Computed values

Compound; Symmetry; Case; Method; Remark; Result
Ni2Pd2GeSi; P4/mmm, No. 123; -; DFT-PBEsol; -; density of electronic states g(E) within roughly 0.4 eV on either side of the Fermi level 0.466 states/eV per atom
Hg2CuTi-type Mn2CoGe; -; -1.5% biaxial strain in the (001) plane; DFT-r2SCAN; doubtful: the run may have ended in a false, metastable or unconverged electronic or spin state; cell volume per atom 13.1 Å³ per atom
MnV5B8; C2; -1.5% biaxial strain in the (100) plane, other dimensions held; DFT-r2SCAN; doubtful; maximum site-projected spin moment 2.126 Bohr magnetons
Sr4Hg5La; P4/mmm, No. 123; -; DFT-HSE06; -; density of electronic states g(E) within roughly 0.2 eV on either side of the Fermi level 0.641 states/eV per atom
CdSrSc4O8; P-31m, No. 162; -; MACE-MPA-0 (machine-learned potential); without LO-TO splitting; ω_max(Γ) 691 cm⁻¹
Mg3In2O6; R3m, No. 160; -; DFT-HSE06; -; formation energy from the elements -2.15 eV/atom
cubic barium metatitanate; -; at 4 GPa; optB88-vdW; doubtful; directionally averaged hole effective mass (harmonic mean) 1.099 m₀
C4H6As10; P21/c, No. 14; at 2 GPa; HSE06+D3(BJ); -; theoretical minimum vertical band gap 0.252 eV
Fe5Si7; I4mm, No. 107; -; MS-PBEl; -; "density of electronic states g(E) within roughly 0.4 eV on either side of the Fermi level 0.538 states/eV per atom; spin polarization P close to the Fermi level -52.05 %; maximum site-projected spin moment 1.268 Bohr magnetons"
alpha-cristobalite SiO2; P41212; -; TPSS; -; directionally averaged hole effective mass (harmonic mean) 1.715 m₀
Co4CuIn; F-43m, No. 216; spins tetrahedral; DFT-r2SCAN; -; magnetic moment 0.00 μB per atom
AISe; R-3m, No. 166; -; SevenNet-l3i5 (machine-learned potential); -; "elastic stiffness coefficient c11 89.42 GPa; elastic stiffness coefficient c12 45.67 GPa; elastic stiffness coefficient c13 45.75 GPa; elastic stiffness coefficient c33 82.86 GPa; elastic stiffness coefficient c44 -0.87 GPa"